Hf₅N₄(1 0 0) slab [#87], 7.1 Å thick layer | PBEsol | surface energy σ: 2.34 J/m^2